Calculations on Ni9InSn2 (P4/mmm) with PET-OMat-S (machine-learned potential) yield a Hill-averaged shear modulus GH of 71.37 GPa, a Young's modulus (Voigt–Reuss–Hill average) of 186.9 GPa, a stiffness matrix element C11 of 226.1 GPa, a stiffness matrix element C12 of 132.5 GPa, a stiffness matrix element C13 of 131.8 GPa and a stiffness matrix element C33 of 226.2 GPa.
Calculations on F₆NO₂Ta (C2/m, no. 12) with rev-vdW-DF2 yield a theoretical min. direct gap of 3.541 eV.
With PBEsol+D3(BJ), we obtain for C₂₈H₂₆Si₂ (P1̄, no. 2) a conduction-band effective mass of 4.20 mₑ.
With GW (G0W0@HSE06), we obtain for the magnesium mercury zinc telluride MgHg₂Zn₃Te₆ (Pmm2, no. 25) (under 2 GPa) a theoretical bandgap of 1.8 eV.